At the r2SCAN+U+rVV10 level, Cu2RhBr6 (No. 12) shows a DOS at EF of 0.51 per eV per atom.

At the r²SCAN level, CrPt2Cu (No. 139) shows a DOS at EF of 0.38 per eV per atom.

According to r²SCAN, Sr6AuZn2 (No. 12) has a DOS at EF of 0.78 per eV per atom.

According to r²SCAN, Ag2AsO4 (No. 70) has a DOS at EF of 0.26 per eV per atom.

At the r²SCAN level, ZrTi4Rh5 (No. 123) shows a DOS at EF of 0.96 per eV per atom.

At the r2SCAN+rVV10 level, BaNiBiAs (P4/nmm) shows a DOS at EF of 0.81 per eV per atom.

At the r²SCAN level, Ba3Ir2Ga (No. 14) shows a DOS at EF of 0.50 per eV per atom.

According to r²SCAN, Sr2Pd5Sn3 (No. 72) has a DOS at EF of 0.39 per eV per atom.